Computed values

gas-phase formation of RuO(SiCl3)F3 and HF from RuOF4 and SiHCl3 by silylation
functional: ωB97X-D3(BJ)
H-F distance (new bond in the second product): 0.93 Å
H-F Mayer bond order (new bond in the second product): 0.97

the transition state of the gas-phase protolysis WO(OH)2F2 + H2O → WO(OH)3F + HF, singlet path
functional: ωB97X-D3(BJ)
H-F distance (forming bond): 1.14 Å
H-F Mayer bond order (forming bond): 0.51

activated complex in the gas-phase protolytic reaction between RhF6 and CH3CH2OH that yields Rh(CH3CH2O)F5 and HF, doublet path, step 2 of 2
functional: ωB97X-D3(BJ)
remark: spin-contaminated
H-F distance (bond that the reaction forms): 0.94 Å
H-F Mayer bond order (bond that the reaction forms): 0.91